Crystal  Space group  Case  Functional  Remark  Result
SnY$_3$Te$_2$  #15  P$_{Te}$ defect (site 2 of 2), 1 out of 12  PBEsol  -  substitutional energy -0.32 eV
L12 Co$_3$V  -  W$_{Co}$ defect, 1 out of 24  r2SCAN  -  near-Fermi-level density of states (DOS, window half-width ≈ 0.4 eV) 0.843 states/eV per atom
β-Ge3N4  P63/m  Mn substituting for Ge, 1 in 18  PBEsol  -  substitutional energy 1.30 eV
In$_2$Rh$_3$Hf  #65  -  PBEsol  -  ΔH$_f$ -0.66 eV atom⁻¹
NiPdPt$_2$Fe$_6$  #99  -  MACE-MPA-0 (machine-learned potential)  -  C$_{44}$ 107.1 GPa; polycrystalline Poisson's ratio ν (Hill average) 0.320
CdLiRb$_2$F$_6$  #225  neutral Li$_{Cd}$ defect, 40-atom simulation cell  LDA  doubtful: the average over energy may be far from the value at the Fermi level itself, and can even change the other way  near-Fermi-level density of states (DOS, window half-width ≈ 0.4 eV) 1.028 states/eV per atom
Ta2S5  C2/c  -  PET-OMAD-S (machine-learned potential)  -  ΔH$_f$ -0.79 eV atom⁻¹
Ti$_4$TaC$_5$  #87  Si$_{C}$ defect (next to 2 Ta and 4 Ti), 1 out of 15  PBEsol  -  near-Fermi-level density of states (DOS, window half-width ≈ 0.4 eV) 0.245 states/eV per atom